Relaxed structures from a DFT study of the reaction Ti(N(CH3)2)2Cl2* → Ti(N(CH3)2)Cl2* + N(CH3)2* on Al-terminated γ-TiAl(110) precovered with 3.7 N(CH3)2 per nm²

They can include metastable forms and reference structures, such as a clean host or a free molecule. Learned potentials proposed many of the starting structures, and made any amorphous part.

A slab (Al48C10H30N5Ti36), relaxed in rev-vdW-DF2 with the first 48 atoms held:
129
Lattice="12.1905 0 0 -4.0635 11.2331 0 0 0 30" pbc="T T F"
Al 0 1.404 6
Al 4.064 1.404 6
Al 8.127 1.404 6
Al 0 4.212 6
Al 4.064 4.212 6
Al 8.127 4.212 6
Al 0 7.021 6
Al 4.064 7.021 6
Al 8.127 7.021 6
Al 0 9.829 6
Al 4.064 9.829 6
Al 8.127 9.829 6
Ti 2.032 0 7.404
Ti 6.095 0 7.404
Ti 10.159 0 7.404
Ti 2.032 2.808 7.404
Ti 6.095 2.808 7.404
Ti 10.159 2.808 7.404
Ti -2.032 5.617 7.404
Ti 2.032 5.617 7.404
Ti 6.095 5.617 7.404
Ti -2.032 8.425 7.404
Ti 2.032 8.425 7.404
Ti 6.095 8.425 7.404
Al 0 1.404 8.808
Al 4.064 1.404 8.808
Al 8.127 1.404 8.808
Al 0 4.212 8.808
Al 4.064 4.212 8.808
Al 8.127 4.212 8.808
Al 0 7.021 8.808
Al 4.064 7.021 8.808
Al 8.127 7.021 8.808
Al 0 9.829 8.808
Al 4.064 9.829 8.808
Al 8.127 9.829 8.808
Ti 2.032 0 10.212
Ti 6.095 0 10.212
Ti 10.159 0 10.212
Ti 2.032 2.808 10.212
Ti 6.095 2.808 10.212
Ti 10.159 2.808 10.212
Ti -2.032 5.617 10.212
Ti 2.032 5.617 10.212
Ti 6.095 5.617 10.212
Ti -2.032 8.425 10.212
Ti 2.032 8.425 10.212
Ti 6.095 8.425 10.212
Al 0.004 1.392 11.65
Al 4.081 1.437 11.616
Al 8.108 1.392 11.605
Al -0.026 4.181 11.621
Al 8.146 4.205 11.588
Al 4.072 4.261 11.649
Al -0.03 7.023 11.618
Al 8.162 7.044 11.634
Al 0.001 9.833 11.592
Al 4.05 9.787 11.632
Al 8.138 9.84 11.642
Al 4.057 7.002 11.665
Ti 2.101 0.026 12.959
Ti 10.117 2.76 12.957
Ti 2.081 2.853 12.998
Ti 6.103 2.87 13.044
Ti 1.859 5.616 13.014
Ti 6.243 5.645 13.001
Ti 1.972 8.396 13.044
Ti 2.026 11.221 13.008
Ti 6.022 11.189 12.979
Ti -2.012 5.608 13.055
Ti -2.028 8.424 13.053
Ti 6.118 8.405 13.077
Al 4.075 1.438 14.343
Al 8.113 1.387 14.322
Al 8.186 4.178 14.29
Al -0.013 9.88 14.273
Al 4.024 4.235 14.442
Al 4.059 7.044 14.434
Al 4.031 9.791 14.354
Al 8.169 9.757 14.402
Al -0.067 4.219 14.457
Al 0.005 1.377 14.657
Al -0.101 7.088 14.717
Al 8.579 6.943 14.896
N 4.08 5.638 15.875
N 8.161 11.033 15.934
N -0.094 2.913 15.982
H 6.191 5.54 16.037
H 9.986 2.766 16.214
H 10.159 0.192 16.284
H 2.084 0.255 16.303
H 2.003 3.011 16.329
H 1.993 5.765 16.281
N 0.024 7.405 16.543
H 1.213 9.151 16.465
H 8.524 4.557 16.728
C 5.311 5.596 16.686
N 8.397 6.671 16.728
C 10.883 2.91 16.831
C 2.95 5.769 16.817
H 6.599 9.832 16.846
H -2.436 9.867 16.838
C -2.793 10.907 16.762
C 6.924 10.88 16.757
C 1.063 3.011 16.9
H -1.102 5.713 17.013
C 0.684 8.513 17.192
H 8.171 8.701 17.176
H 5.394 6.506 17.309
H 10.792 3.858 17.38
H 5.295 4.715 17.354
C 8.401 5.406 17.424
H 3.033 6.722 17.37
H 0.998 3.937 17.492
C -0.537 6.506 17.518
H 10.938 2.104 17.578
H 1.072 2.166 17.607
H 2.974 4.95 17.555
C 8.147 7.731 17.675
H 11.151 0.044 17.771
H 1.089 0.053 17.78
H -0.033 9.149 17.759
H 1.443 8.167 17.928
H 7.462 5.238 17.989
H 9.223 5.345 18.167
H 0.248 6.037 18.156
H -1.233 7.024 18.208
H 7.156 7.63 18.172
H 8.906 7.751 18.487
